{"formula": "reactant complex of the gas-phase ligand exchange NiH(tmeda)Cl + AlH3 → NiH2(tmeda) + AlH2Cl", "case": "triplet; tmeda: tetramethylethylenediamine", "xc": "r2SCAN-D4//ωB97X-D3(BJ)", "remark": "not checked against measurements; a ground state's spin is unsure", "enthalpy at 298 K relative to the separated reactants [kJ/mol]": -166.5}
{"formula": "pre-reactive complex for the protonolysis reaction Al(CH3O)(CH3)2 + CH3OH → Al(CH3O)2(CH3) + CH4 in the gas phase", "case": "spin singlet", "xc": "PW6B95-D3(BJ)//ωB97X-D3(BJ)", "remark": "not checked against measurements", "enthalpy at 298 K relative to the separated reactants [kJ/mol]": -79.9}
{"formula": "intermediate in the gas-phase ligand-exchange reaction CrO2Cl2 + AlH(CH3)2 → CrH(O)2Cl + Al(CH3)2Cl", "case": "total spin 0, having both the existing and the new bonds", "xc": "PBE0-D3(BJ)//ωB97X-D3(BJ)", "remark": "not checked against measurements", "enthalpy at 298 K relative to the separated reactants [kJ/mol]": -105.8}
{"formula": "reactant complex of the gas-phase protolysis TaH2Cp2F + HF → TaHCp2F2 + H2", "case": "spin singlet", "xc": "PW6B95-D3(BJ)//ωB97X-D3(BJ)", "remark": "not checked against measurements", "enthalpy at 298 K relative to the separated reactants [kJ/mol]": -52.4}
{"formula": "the reactant complex of the gas-phase silylation GaF3 + SiHCl3 → Ga(SiCl3)F2 + HF", "case": "singlet", "xc": "ωB97M-V//ωB97X-D3(BJ)", "remark": "not checked against measurements", "enthalpy at 298 K relative to the separated reactants [kJ/mol]": -46.0}
{"formula": "encounter complex of the gas-phase protolysis AlH(CH3)2 + CH3C(O)OH → AlH(CH3C(O)O)(CH3) + CH4", "case": "spin singlet", "xc": "r2SCAN-D4//ωB97X-D3(BJ)", "remark": "not checked against measurements", "enthalpy at 298 K relative to the separated reactants [kJ/mol]": -100.0}
{"formula": "reactant complex of the gas-phase ligand exchange Ti(N(CH3)2)3Cp + Al(CH3)3 → Ti(N(CH3)2)2(CH3)Cp + Al(N(CH3)2)(CH3)2", "case": "spin singlet", "xc": "ωB97M-V//ωB97X-D3(BJ)", "remark": "not checked against measurements", "enthalpy at 298 K relative to the separated reactants [kJ/mol]": -93.7}
{"formula": "reactant complex of the gas-phase ligand exchange Mo(N(CH3)2)4 + AlCl3 → Mo(N(CH3)2)3Cl + Al(N(CH3)2)Cl2", "case": "spin singlet", "xc": "PBE0-D3(BJ)//ωB97X-D3(BJ) (ωB97X-V for some structures)", "remark": "not checked against measurements; spin-contaminated", "enthalpy at 298 K relative to the separated reactants [kJ/mol]": -182.4}
{"formula": "the product complex of the gas-phase ligand exchange RuCl2(CO)3 + Al(CH3)3 → Ru(CH3)Cl(CO)3 + Al(CH3)2Cl", "case": "singlet", "xc": "ωB97M-V//ωB97X-D3(BJ)", "remark": "not checked against measurements", "enthalpy at 298 K relative to the separated reactants [kJ/mol]": -256.6}
{"formula": "encounter complex of the gas-phase protolysis MoOCl3 + (CH3)3CNH2 → MoO((CH3)3CNH)Cl2 + HCl", "case": "S = 1/2", "xc": "PBE0-D3(BJ)//ωB97X-D3(BJ)", "remark": "not checked against measurements", "enthalpy at 298 K relative to the separated reactants [kJ/mol]": -147.7}
{"formula": "pre-reactive complex for the protonolysis reaction MoCl4F + HF → MoCl3F2 + HCl in the gas phase", "case": "S = 1/2", "xc": "ωB97M-V//ωB97X-D3(BJ)", "remark": "not checked against measurements", "enthalpy at 298 K relative to the separated reactants [kJ/mol]": -21.5}
{"formula": "product complex of the gas-phase protolysis Ta((CH3)3CN)(N(CH3)2)3 + H2O2 → Ta((CH3)3CN)(N(CH3)2)2(OOH) + HN(CH3)2", "case": "spin singlet", "xc": "ωB97M-V//ωB97X-D3(BJ)", "remark": "not checked against measurements", "enthalpy at 298 K relative to the separated reactants [kJ/mol]": -131.1}
{"formula": "reactant complex of the gas-phase oxidative addition Rh(MeCp) + PH3 → RhH(MeCp)(PH2)", "case": "triplet electronic state", "xc": "r2SCAN-D4//ωB97X-D3(BJ)", "remark": "not checked against measurements", "enthalpy at 298 K relative to the separated reactants [kJ/mol]": -186.0}
{"formula": "pre-reaction complex of the gas-phase protonolysis Sn(N(CH3)2)4 + N2H4 → Sn(N(CH3)2)3(NH2NH) + HN(CH3)2", "case": "spin singlet", "xc": "PW6B95-D3(BJ)//ωB97X-D3(BJ)", "remark": "not checked against measurements", "enthalpy at 298 K relative to the separated reactants [kJ/mol]": -27.0}
{"formula": "pre-reaction complex of the gas-phase ligand exchange WH2(O)Cl2 + AlH3 → WH3(O)Cl + AlH2Cl", "case": "spin singlet", "xc": "PBE0-D3(BJ)//ωB97X-D3(BJ)", "remark": "not checked against measurements", "enthalpy at 298 K relative to the separated reactants [kJ/mol]": -134.1}
{"formula": "reactant complex of the gas-phase ligand exchange Ru(EtCp)(dmpd) + AlCl3 → Ru(dmpd)Cl + Al(EtCp)Cl2", "case": "singlet; dmpd: 2,4-dimethylpentadienyl", "xc": "PBE0-D3(BJ)//ωB97X-D3(BJ)", "remark": "not checked against measurements", "enthalpy at 298 K relative to the separated reactants [kJ/mol]": -135.2}